Computed values

Compound & Space group & Case & Theory & Remark & Work function [eV] \\
\hline
ZrRu2Si2 & I4/mmm & (100) surface, 4.1 Å film & HISS & - & 4.96 \\
Ti3RuZn2 & - & (101) film, about 9 Å thick ({310} on the underlying cubic axes), with Hf for the outermost Ti & BEEF-vdW & - & 3.97 \\
(100)-oriented CaNiCN surface & #129 & 8.6 Å film & LDA & - & 3.22 \\
titanium vanadium germanide TiVGe & #129 & (001) surface, 7.0 Å film & MVS & - & 3.20 \\
scandium cobalt antimonide ScCo4Sb2 & #136 & (100) surface, 3.6 Å film & r²SCAN & - & 4.28 \\
gallium iodide Ga2I3 & #14 & (110) surface, 10.2 Å film & r²SCAN & doubtful: a missing or small moment may come from starting with too little spin, or none & 5.05 \\
(11-20)-oriented intermetallic CaLaPt4In2 surface & #187 & 11.5 Å film & GGA-PBEsol & - & 3.81 \\
(11-20)-oriented intermetallic CaPtAl2 surface & #160 & 6.5 Å film & r²SCAN+SOC & - & 3.58 \\
(100)-oriented intermetallic Au2Ag3 surface & #43 & 9.7 Å film & LDA & - & 5.17 \\
(10-10)-oriented intermetallic BaNiGa2 surface & #166 & 7.2 Å film & HSE & - & 3.27 \\
(110)-oriented intermetallic La2IrPd surface & #225 & 5.0 Å film & SOGGA & - & 2.64 \\
(110)-oriented intermetallic PtAu3 surface & #123 & 4.1 Å film & TM & - & 5.48 \\
tungsten selenide WSe2 & - & Sc atom occupying a W lattice site (ScW) in a sheet, 25% Sc & HSE & doubtful & 5.55 \\
(110)-oriented NaCl-type AmP surface & - & 8.0 Å film & HSE & - & 3.23 \\
Au2Ag7Ga2 & C2/m & (010) surface, 4.0 Å film & GGA-PBEsol & doubtful & 4.42 \\
(001)-oriented intermetallic CoPd2 surface & #71 & 12.1 Å film & GGA-PBEsol & - & 4.73 \\
titanium germanide Ti3Ge & #63 & (110) surface, 10.0 Å film & r²SCAN & - & 3.53 \\
HfSb2 & I4/mcm & (101) surface, 6.8 Å film & optB88-vdW & doubtful & 4.56 \\
titanium tungsten aluminum carbide Ti3WAl2C2 & #156 & (11-20) surface, 4.5 Å film & HSE & - & 3.79 \\
intermetallic CuAl8 & - & slab cut parallel to the (100) plane, about 8 Å thick ({110} on the underlying cubic axes), with Ga for the outermost Al & r²SCAN & - & 4.09 \\
vanadium aluminum carbide V2AlC & - & slab cut parallel to the (11-20) plane, about 7 Å thick (on the ordered crystal's own axes) & HSE & - & 3.57 \\
ruthenium palladium nickel germanide RuPd2NiGe2 & #137 & (001) surface, 19.1 Å film & v2-sregTM & - & 4.68 \\
rhodium copper selenide RhCuSe4 & #10 & (100) surface, 4.8 Å film & HSE & - & 5.65 \\
PdTe & R3m & (11-20) surface, 16.6 Å film & HSE & - & 4.99 \\
(0001)-oriented intermetallic Pd3Ag surface & #194 & 4.6 Å film & GGA-PBEsol & - & 5.22 \\
(010)-oriented intermetallic Au5Cu surface & #38 & 8.5 Å film & HSE & - & 4.90 \\
(101)-oriented intermetallic Ti2Co2In surface & #127 & 10.7 Å film & HISS & - & 3.72 \\
In3BiSe & P21/m & (001) surface, 9.6 Å film & r²SCAN & doubtful & 4.17 \\
CoSe2 & Fd-3m & (001) surface, 11.9 Å film & v2-sregTM & - & 5.33 \\
zirconium telluride ZrTe & - & slab cut parallel to the (110) plane, about 10 Å thick & HSE & doubtful: this k-mesh is coarse for a metal & 3.75 \\
(010)-oriented Y6PSe3S2 surface & #12 & 17.7 Å film & r²SCAN & - & 2.47 \\
(100)-oriented intermetallic NbRhPtCu surface & #119 & 5.9 Å film & HSE & - & 4.56 \\